First-principles data

| Crystal | Case | Method | Remark | Polarization switching barrier [meV per formula unit] |
|---|---|---|---|---|
| polar orthorhombic (Pca21) Hf0.75Zr0.25O2 with Ca on 6.25% of the cation sites and compensating vacancies on 3.12% of the O sites | stress-free, one quasi-random Hf23Zr7Ca2O62 cell, lowest unconstrained path found for polarization reversal in 32 formula units | HSE06 on r2SCAN+rVV10 geometries | not checked against measurements | 36.6 |
| HfO2:Tm (Pca2₁, 6.25% cation-site substitution, 1.56% of O sites vacant for charge balance) | zero pressure, single Hf30Tm2O63 SQS realization, lowest switching path found with all atoms free to move independently, 32 f.u. | r2SCAN+rVV10 | not checked against measurements | 52.4 |